We ran PBEsol on rescaled r2SCAN geometries on chlorine hopping between interstitial positions in orthorhombic ZrSi₂ (No. 63) (at the energy minimum Cl displaces one Si atom and sits on its lattice site) (remark: not checked against measurements; reaching this path from the most stable site may cost more) and found that its energy barrier to diffusion parallel to the (010) plane uncorrected for zero-point vibrations is 1.20 eV and its migration energy Em within the (010) plane including r2SCAN ZPE is 1.19 eV.